Cl at a vacancy of Al near Al on Hf's site in HfAl [Cmcm] was studied in r²SCAN (remark: not checked against measurements), where its formation energy relative to that of off-center Cl on Hf's site equals -0.54 eV.